{"compound": "the reaction TaF5* → TaF4* + F* on Si-terminated TaSi2(10-12) precovered with 15.7 Si per nm²", "system": "1.53 nm² cell", "method": "harmonic transition-state theory on r2SCAN+rVV10//rev-vdW-DF2", "remark": "the same calculation in rev-vdW-DF2 missed its lab check on clean surfaces' barriers; the surface itself rearranges; the layer rearranges into a lower form than its reference; the layer has a lower arrangement that the search missed; the layer is metastable", "log10 of the backward rate constant in s⁻¹ (300 °C, per site at unit coverages)": 11.2}
{"compound": "reaction MoCp(CO)2* → MoCp(CO)* + CO* on Mo(111)", "method": "harmonic transition-state theory on rev-vdW-DF2", "remark": "this method missed its lab check on barriers; an adsorbate's ring lies on the surface, and has nearly left its metal; the saddle has no imaginary mode on a rigid slab", "log10 of the backward rate constant in s⁻¹ (300 °C, per site at unit coverages)": 9.1}
{"compound": "reaction Al(dmap)(CH3)2* → Al(dmap)(CH3)* + CH3* on Al-terminated θ-CuAl2(001) precovered with 3.3 dmap per nm²", "system": "1.83 nm² cell, dmap: 1-dimethylamino-2-propoxide", "method": "harmonic transition-state theory on RPBE//rev-vdW-DF2", "remark": "the surface itself rearranges; the layer rearranges into a higher form than its reference, and a lower one may exist", "log10 of the backward rate constant in s⁻¹ (300 °C, per site at unit coverages)": -11.4, "log10 of the reaction probability per collision from the gas (300 °C, if the layer doesn't block it)": -42.5}
{"compound": "the reaction Rh(EtCp)(cod)* → Rh(cyclo[CCH2CH2CHCHCH2CH2CH])(EtCp)* + H* on Rh(100)", "system": "cod: 1,5-cyclooctadiene", "method": "harmonic transition-state theory on optB88-vdW//rev-vdW-DF2", "remark": "the same calculation in rev-vdW-DF2 missed its lab check on barriers; an adsorbate's ring lies on the surface, and has nearly left its metal; the path may rise further; only an estimate, as no saddle converged; further bonds break past the saddle", "log10 of the backward rate constant in s⁻¹ (300 °C, per site at unit coverages)": -7.4}
{"compound": "surface reaction SiH3CH3* → SiH2CH3* + H* on the (110) face of CsCl-type RuSi with mixed Ru–Si termination and 3.1 preadsorbed PF3 per nm²", "system": "surface cell area 0.97 nm²", "method": "harmonic transition-state theory on rev-vdW-DF2", "remark": "this method missed its lab check on clean surfaces' barriers", "log10 of the backward rate constant in s⁻¹ (300 °C, per site at unit coverages)": 9.5, "log10 of the reaction probability per collision from the gas (300 °C, if the layer doesn't block it)": 0.0}
{"compound": "ALD surface step H2O* + F* → HF* + OH* on Ir(211) with 12.8 nm⁻² of preadsorbed F", "system": "surface cell area 1.09 nm²", "method": "harmonic transition-state theory on rev-vdW-DF2", "remark": "this method missed its lab check on clean surfaces' barriers; the layer rearranges into a higher form than its reference, and a lower one may exist; an adsorbed state may be short-lived", "log10 of the backward rate constant in s⁻¹ (300 °C, per site at unit coverages)": 13.1}
{"compound": "dissociation of adsorbed SiH3SiH2 into adsorbed SiH3 and SiH2 on Si-terminated Mo3Si(110) with 5.9 preadsorbed O atoms per nm²", "system": "surface cell area 1.35 nm²", "method": "harmonic transition-state theory on optB88-vdW//rev-vdW-DF2", "remark": "the same calculation in rev-vdW-DF2 missed its lab check on clean surfaces' barriers; the layer rearranges into a higher form than its reference, and a lower one may exist", "log10 of the backward rate constant in s⁻¹ (300 °C, per site at unit coverages)": 7.1}
{"compound": "reaction Ru(dmbd)(CO)2(a) → Ru(CO)2(a) + dmbd(a) on Ru(0001)", "system": "dmbd: 2,3-dimethylbutadiene", "method": "harmonic transition-state theory on RPBE//rev-vdW-DF2", "remark": "a ligand is bound by another atom than usual; an earlier saddle may be higher; only an estimate, as no saddle converged", "log10 of the backward rate constant in s⁻¹ (300 °C, per site at unit coverages)": 5.8}